Crystal  Case  Theory  Remark  Isotropic ³¹P hyperfine coupling constant [MHz]  Axial hyperfine parameter b of phosphorus-31 (with A∥ = a + 2b) [MHz]
InP  pair made of C at the P position and C at the P position, charge +1, spin 1/2, about Cs symmetry, nucleus: P with 4 In at 2.54 to 2.60 Å, 2.56 Å from the atom with the most spin, mean of 2 alike  PBEsol on HSE06 geometries  this charge is never the stable one; the isotropic part lacks core polarization; in a test radical the isotropic part was over 25% off the all-electron value  61.3  14.3